{"formula": "PtPdSe2S2", "case": "sheet", "xc": "HSE06", "calculated direct gap Eg,dir [eV]": 2.319}